DFT results

crystal & symmetry & system & functional & remark & conduction band minimum below the vacuum level [eV] \\
\hline
Ca$_{3}$STe$_{2}$ & P6$_{3}$/mmc, No. 194 & (10$\bar{1}$0) slab, 7.3-Å-thick slab & PBEsol & doubtful: the cells may differ in a second way, such as a distortion that only some of them made, so their differences needn't come from the stated change & 3.5 \\
VOF$_{3}$ (vanadium oxytrifluoride) & Cmc2$_{1}$, No. 36 & isolated sheet, 1-layer & rVV10 & - & 7.0 \\
K$_{2}$HgCl$_{4}$ & C2/m, No. 12 & (001) slab, 20.6-Å-thick slab & HSE06 & - & 2.8 \\
KTlO & C2/m, No. 12 & (010) slab, 3.6-Å-thick slab & PBEsol & - & 2.5 \\
CuGa$_{2}$AsSe$_{2}$ & Cmc2$_{1}$, No. 36 & (010) slab, 10.3-Å-thick slab & PBEsol & - & 4.1 \\
Li2O & P42/mnm & (001) surface, 4.6 Å film & SCAN & - & 1.8 \\
barite (barium sulfate) & - & (001) slab, 10.7-Å-thick slab & r2SCAN & - & 0.8 \\
Ca$_{3}$Ag$_{2}$F$_{8}$ & P2/m, No. 10 & (100) slab, 6.7-Å-thick slab & PBEsol & - & 3.7 \\
ordered Mg$_{2}$Si$_{0.25}$Sn$_{0.75}$ & Pm$\bar{3}$m, No. 221 & (111) slab, 3.8-Å-thick slab & HISS & - & 2.9 \\
CuAlSSe & Cc, No. 9 & (010) slab, 7.6-Å-thick slab & HLE16 & - & 4.4 \\
Cu2GeS3 & Imm2 & (100) surface, 3.7 Å film & r2SCAN & - & 4.0 \\
KO$_{3}$I & P2$_{1}$/m, No. 11 & (010) slab, 9.6-Å-thick slab & HSE06 & - & 2.7 \\
Ag$_{2}$HgI$_{4}$ (silver tetraiodomercurate) & I$\bar{4}$2m, No. 121 & (101) slab, 22.6-Å-thick slab & LDA & - & 4.8 \\
tetragonal rutile vanadium dioxide & - & (110) slab, 12.8-Å-thick slab & HSE06 & doubtful & 6.4 \\
Sr$_{2}$PtH$_{6}$ & Cmce, No. 64 & (110) slab, 7.7-Å-thick slab & vdW-DF2 & - & 2.3 \\
wurtzite-derived Mg$_{2}$SbN$_{3}$ & - & (110) slab, 5.1-Å-thick slab & HISS+SOC & - & 3.8 \\